Calculations on the Ga_Si–Te_Si complex in silicon (charge 0, spin 1/2, about C3v symmetry, nucleus: Te with 3 Si at 2.61 to 2.62 Å and 1 Ga at 2.72 Å, part of the defect, 2.61 Å from the atom with the most spin) with DD-PBE0 on HSE06 geometries (remark: the cell is far too small for this state; sensitive to the k-mesh; the isotropic part lacks core polarization) yield an isotropic ¹²⁵Te hyperfine coupling a of -2134 MHz and an anisotropic ¹²⁵Te hyperfine constant b (A∥ = a + 2b) of -23.7 MHz.

Calculations on the Al(CH₃)Cl* fragmentation step giving AlCl* + CH₃* on an Co(0001) slab with harmonic transition-state theory on rev-vdW-DF2 (remark: this method missed its lab check on barriers) yield a log10 of the rate constant of the forward reaction in s⁻¹ at 200 °C of 8.2, a log10 of the rate constant of the forward reaction in s⁻¹ at 300 °C of 8.9, a log10 of the rate constant of the forward reaction in s⁻¹ at 400 °C of 9.3 and a log10 of the reverse rate constant in s⁻¹ at 300 °C, per site at unit coverages of 7.8.

Calculations on Nb_Zn-doped MgZnO₂ (Pmc2_1, 3.12% of Zn sites, 6.6×10^20 cm^-3) (ordered alloy phase, periodic dopants in the neutral charge state, undoped r2SCAN lattice vectors, spin-orbit effects omitted) with TASK on r2SCAN geometries (remark: not checked against measurements) yield a calculated mean position of the majority-spin Nb d level in the band gap with respect to the valence band top of 3.15 eV, a calculated bottom of the majority-spin Nb d level in the gap, above the valence band edge of 3.14 eV, a calculated top of the spin-majority Nb d states within the gap relative to the valence band maximum of 3.16 eV, a percent occupancy of the majority-spin Nb d level in the forbidden gap of 100 % and a fraction on Nb of the majority-spin Nb d level in the gap of 81 %.

Calculations on the Y_Zr–Hᵢ complex in HZO (Pc) (spin state with total moment 1 μB for defect charge -1 and 0 μB for defect charge -2, metastable form of the defect at charge -1) with HSE06 (remark: one charge is never the lowest (negative U); the host also self-traps holes; such energies were too low in their lab check) yield an E_em^vert (h⁺ capture, initial q = -2) of 0.63 eV and a vertical absorption energy for exciting a valence band electron to the defect at charge -1 of 4.96 eV.

Calculations on the reaction Mo(CH2CHCH2)Cp(CO)2* → Mo(CH2CCH2)Cp(CO)2* + H* on Mo(321) precovered with 6.6 CO per nm² (simulation cell of 1.67 nm² in the surface plane) with RPBE//rev-vdW-DF2 (remark: the barrier may be far too high, as the path may not begin at the reactant's lowest pose; any barrier to entering the layer is left out) yield a transition-state level on the energy profile, with the gas-phase reactant as zero of 0.30 eV.

With r2SCAN on HSE06 geometries, we obtain for the Ca_Ga–Ca_Ga complex in gallium nitride (charge -1, spin 1/2, about Cs symmetry, nucleus: Ca with 4 N at 2.20 to 2.24 Å, part of the defect, 2.24 Å from the atom with the most spin) a ⁴³Ca quadrupolar coupling constant C_Q of -2.92 MHz and a spin-up minus spin-down electron count in the atom's Voronoi cell of 0.036 electrons.

With r2SCAN+rVV10, we obtain for a neutral Bi atom on Si's site in clean Si(001)-(2×1) with its surface layer replaced by As (2.36 nm² slab cell) an average bismuth–host bond length (bismuth in the second atomic layer) of 2.78 Å, an average length of the Bi–host bonds in the third atomic layer, in the trough between dimer rows of 2.69 Å, an average Bi bond length to host neighbours, layer 4 (between dimer rows) of 2.69 Å, a ⟨d(Bi–host)⟩, layer 4, under a dimer row of 2.60 Å, an average bond length between a Bi atom in the sixth atomic layer and its host neighbors of 2.64 Å and a ⟨d(Bi–host)⟩, layer 9 of 2.63 Å.

Calculations on N on O's site next to interstitial H in β-Ga2O3 (C2/m) (on the O site with 3 Ga neighbours at a mean 1.91 Å, net spin 1 μB at charge +3 and 0 μB at charge +2, in a metastable form at charge +2) with r²SCAN (remark: the pair isn't bound at some charges; such energies were too low in their lab check) yield a classical (Franck-Condon) emission energy for radiative electron capture at charge +3 of 0.62 eV.

With ωB97X-D3(BJ), we obtain for the gas-phase insertion reaction of GeH₂ with SiCl(CH₃)₃ giving CH₃GeH₂SiCl(CH₃)CH₃ a bond length r(Si–C) (reactant 1, reacting bond) of 1.86 Å, a Mayer bond order of the first reactant's reacting silicon–carbon bond of 1.15 and an atomic charge of Si in the first reactant from Hirshfeld population analysis of 0.39 e.

Calculations on a Cr_Ti center in rutile (titanium dioxide) (spin state with total moment 0 μB for defect charge +2 and 1 μB for defect charge +1) with r²SCAN (remark: a lower electronic state was found; depends on the cell's size; such values missed their lab check) yield a reorganisation energy λ for q = +2, starting at the q = +1 equilibrium geometry of 0.93 eV, a Huang–Rhys factor on the q = +2 potential energy surface, starting from the q = +1 structure of 24, an effective mode energy in charge state +2, one-dimensional +2/+1 configuration coordinate of 31 meV, a reorganisation energy λ for q = +1, starting at the q = +2 equilibrium geometry of 0.94 eV, a Huang–Rhys factor on the q = +1 potential energy surface, starting from the q = +2 structure of 36 and an effective mode energy in charge state +1, one-dimensional +2/+1 configuration coordinate of 21 meV.

Calculations on an O atom (bonded to 2 In and 2 Ga; 2.80 Å from the defect) at an O vacancy with one H 4.4 Å away (charge +1; as H on metal; the missing O was bonded to 1 In and 2 Ga; the metals nearest to the vacant site are Ga at 2.1 Å, Ga at 2.5 Å, In at 2.7 Å, In at 3.1 Å and Ga at 3.2 Å) in amorphous InGaO_x (In/Ga = 2/1) with r²SCAN (remark: not checked against measurements; a learned potential made the glass; without the cell's charged background, about 0.2 eV higher per unit of positive charge; with the core hole its sign may differ) yield an O 1s binding energy shift in the initial-state approximation, relative to the O mean in the pristine film of 0.04 eV and an initial-state ΔBE(O 1s) vs. the same atom without the defect of 0.14 eV.

With r2SCAN+rVV10, we obtain for the reaction Si-Si + H2S → Si-SH + H-Si of one molecule with one Si-Si bond in amorphous hydrogenated silicon carbide (a-SiC:H) containing 42 at.% hydrogen (Si₄₀C₄₄H₆₀ model) (attack at Si bearing 3 C and 1 Si, leaving Si bearing 3 C and 1 Si at 96°, 101° and 118° to the reacting bond, one 2.4 Å bond chosen for low transition-state energy) (remark: the glass is a bond-switching model) a zero-point shift in the energy of the molecular precursor state at the bond (free gas and empty glass as reference) of 0.06 eV.

Calculations on an In atom (bonded to 6 O; 3.80 Å from the defect) at an O vacancy (charge +2; the missing O was bonded to 2 In and 1 Zn; nearest metals In at 2.4 Å, Zn at 2.5 Å, In at 2.6 Å, In at 3.3 Å and In at 3.6 Å) in amorphous oxide with a metal composition of In:Ga:Zn = 10:1:1 with LAK on r2SCAN geometries (remark: such values missed their lab check, which had only other elements; a learned potential made the glass; the structure isn't a minimum in HSE06; includes a lasting rearrangement of the glass) yield a ¹¹⁵In C_Q of 128 MHz.

With PBEsol on HSE06 geometries, we obtain for an As substitutional on Si paired with a vanadium substitutional on Si in 4H-silicon carbide (P6₃mc) (4H polytype, charge 0, spin 1, on the hexagonal site of Si and the quasi-cubic site of Si, about Cs symmetry, nucleus: As with 4 C at 1.89 to 1.94 Å, part of the defect, 3.17 Å from the atom with the most spin) a quadrupole coupling constant e²qQ/h of ⁷⁵As of -25.0 MHz and a spin-up minus spin-down electron count in the atom's Voronoi cell of 0.021 electrons.

Calculations on non-polar orthorhombic (Pbcn) ZrO2 with N on 3.12% of the anion sites and Cl on 3.12% of the anion sites (Zr₃₂O₆₀N₂Cl₂ cell at its equilibrium lattice parameters) with HSE06 on r2SCAN+rVV10 geometries (remark: not checked against measurements) yield a HOMO energy relative to the polar Pca2_1 phase, anion-aligned of -0.28 eV and a lowest unoccupied level relative to that of the polar Pca21 phase, aligned at the anions of 0.18 eV.

With GGA-PBEsol, we obtain for Co substituting for Sc at the Σ3 (112)[11̄0] symmetric tilt grain boundary of L1₂ Al₃Sc (0.61 at/nm² of solute) (remark: not checked against measurements) a most-stable-site segregation energy, bulk Al₃Sc same-site reference, negative when bound of -1.22 eV.

With PBEsol on rescaled r2SCAN geometries, we obtain for cleavage on the (110) plane of SrTiO3 (Pm-3m) (cubic perovskite structure, a cut that shares one atomic plane's atoms between the two sides, with O outermost on both sides) (remark: not checked against measurements; in r2SCAN the structure is unstable, or nearly so, even before it's strained; may depend on the slab's thickness) a work of cleavage into two relaxed (1×1) surfaces of 2.32 J m⁻².

Calculations on an ordered monolayer of the phosphonic acid C8H19O3P (R-PO(OH)2 → RPO3H* + ½ H2, R = octyl) on clean ZrN(100) surface (grafting density 4.77 molecules/nm², 1 per simulation cell) with rev-vdW-DF2 (remark: this kind of calculation missed its lab check) yield a film thickness from the topmost atom of the uncoated substrate to the topmost atom of the monolayer, ignoring hydrogen of 12.4 Å.

With r²SCAN, we obtain for a Ga atom (bonded to 4 O; 1.58 Å from the defect) at an O vacancy (charge +2; the missing O was bonded to 2 In, 1 Ga and 1 Zn; nearest metals Ga at 1.6 Å, Zn at 2.1 Å, In at 2.6 Å, In at 2.8 Å and Zn at 3.4 Å) in amorphous oxide with a metal composition of In:Ga:Zn = 2:1:2 (remark: not checked against measurements; a learned potential made the glass; without the cell's charged background, about 0.2 eV higher per unit of positive charge; with the core hole its sign may differ) a Ga 1s binding energy shift in the initial-state approximation, relative to the Ga mean in the pristine film of 0.38 eV and an initial-state ΔBE(Ga 1s) vs. the same atom without the defect of 0.40 eV.

With r²SCAN, we obtain for C on O's site with added H near the interface of amorphous Al2O3 on bixbyite In2O3(001) (0.4 Å into the amorphous Al2O3 from interface 1) (remark: one site in one model; not checked against measurements) a hydrogen binding energy (positive when bound, relative to the free atom) for a charge-conserving reaction at q = -1 of 4.28 eV.

With HSE06 ΔSCF on r2SCAN geometries, we obtain for an In atom (neighbours O at 2.08, 2.13, 2.15, 2.25, 2.25 and 2.35 Å; nearest metal Zn at 2.99 Å) in amorphous oxide with a metal composition of In:Ga:Zn = 5:1:6 (pristine structure from quench run 7) (remark: not checked against measurements; a learned potential made the glass) an In 3d core-level shift (CLS) from the mean In binding energy in the pristine film of -0.04 eV.

With rev-vdW-DF2, we obtain for the reaction SiH2I2* → SiHI2* + H* on Si-terminated Mo3Si(110) precovered with 8.9 Cl per nm² (1.35 nm² cell) (remark: this method missed its lab check on clean surfaces' barriers; the surface itself rearranges; the barrier may be too high, as the path starts above the reactants' lowest state; the layer rearranges into a higher form than its reference, and a lower one may exist) a transition-state energy relative to the separately adsorbed products of 1.65 eV.

Calculations on the band of the wag of CH2 bonded to C and N (mixed with the umbrella of CH3 bonded to C; 2 modes per cell) at the reacting site after the step O-H* + SiMe3(NEt2) → O-SiMe2(NEt2)* + CH4 on a-SiO₂ surface at a coverage of 4.1 OH/nm² (lateral cell size 1.5 nm²) with GGA-PBEsol (remark: such values missed their lab check in r2SCAN+rVV10; one small patch, and a learned potential made the glass; the product may have lower forms) yield an intensity-weighted harmonic frequency ΣI_iω_i/ΣI_i of 1338 cm^-1.

Calculations on a Ga atom (bonded to 4 O at 1.80 to 1.90 Å) in amorphous GaZnO_x (Ga/Zn = 2/1) (pristine structure from quench run 7) with LAK on r2SCAN geometries (remark: such values missed their lab check; a learned potential made the glass) yield a quadrupole interaction constant C_Q of the ⁷¹Ga nucleus of -13.1 MHz.